First-principles data

## orthorhombic Ga₂Pd₅Sr [Immm], +2.4% biaxial strain in the (100) plane
r²SCAN+D3(BJ) results
calculated band-gap energy: 0.0 eV

## cubic platinum (Pt) [Im3̄m]
DFT (PBEsol) results
calculated band-gap energy: 0.0 eV
experiment: Pt (phase not stated): band gap 0 eV (a metal, no gap)

## C4H6N4O3Se2 [P-1]
HSE06+D3 results
calculated band-gap energy: 4.4 eV

## YScN2 [C2]
HSE06 hybrid DFT results
calculated band-gap energy: 1.0 eV

## Hg2Zn6SeSTe6 [Cm]
PBEsol0 results
calculated band-gap energy: 1.5 eV

## Hg2CuTi-type CoGeMn₂, -2.25% biaxial strain in the (001) plane
DFT (PBEsol) results
calculated band-gap energy: 0.0 eV

## rhombohedral Co₄NiSi₉W [R3m], -3.6% uniaxial strain along [1-100]
DFT (PBEsol) results
calculated band-gap energy: 0.0 eV

## tetragonal Ca₂O₄Ti [P4₁22], +1.5% uniaxial strain along [001], other dimensions held
DFT (PBEsol) results
calculated band-gap energy: 3.2 eV

## trigonal ordered Sn₀.₅Si₀.₅O₂ [P312], +1.5% biaxial strain in the (0001) plane
PBEsol0 results
calculated band-gap energy: 4.5 eV

## MoZr5N5 [C2/m], on the lattice of HfZr5N5
MS-B86bl results
calculated band-gap energy: 0.0 eV

## rhombohedral Cd₇Se₆Te [R3m]
r2SCAN meta-GGA results
calculated band-gap energy: 0.4 eV

## cubic CoInSn [F4̄3m]
PBEsol+DMFT results
calculated band-gap energy: 0.0 eV

## S [Pnnm], -1.5% biaxial strain in the (001) plane
GW (G0W0@r²SCAN) results
calculated band-gap energy: 3.5 eV
experiment: unstrained S (native sulfur, Fddd): band gap 2.6 eV (approximate)

## V3Si5C8 [P3m1]
vdW-DF2 results
calculated band-gap energy: 0.0 eV

## trigonal Br₆CdCrTl [P312]
rMS-RPBEl results
calculated band-gap energy: 1.9 eV

## orthorhombic ClF₃K₂Pd [Amm2]
HSE06 hybrid DFT results
calculated band-gap energy: 3.3 eV

## rhombohedral Hf₃Ru₄Zn [R3̄m], +3% biaxial strain in the (0001) plane, other dimensions held
HSE06 hybrid DFT results
calculated band-gap energy: 0.0 eV

## triclinic CuWO4 [P-1], +2.4% biaxial strain in the (001) plane
DFT (PBEsol) results
calculated band-gap energy: 0.0 eV
experiment: unstrained CuWO4 (P-1): band gap 2.3 eV

## GaSnO3 [P-31m], on the lattice of AlSnO3
DD-r²SCANH results
calculated band-gap energy: 4.5 eV

## cubic BPd₆Zn₂ [Fm3̄m]
HSE06 hybrid DFT results
calculated band-gap energy: 0.0 eV

## tetragonal zinc germanate (Zn₂GeO₄) [I4̄2d], at 2.5 GPa
DD-r²SCANH results
calculated band-gap energy: 5.0 eV
experiment: Zn2GeO4 (R-3) at ambient pressure: band gap 4.68 eV

## orthorhombic Ca₃N₃V [Cmcm]
GW (G0W0@HSE06) results
calculated band-gap energy: 1.9 eV

## NbCoNiAl [F-43m], -1.5% biaxial strain in the (001) plane, other dimensions held
DFT (PBEsol) results
calculated band-gap energy: 0.0 eV

## trigonal CoNiPt [P3m1]
WC results
calculated band-gap energy: 0.0 eV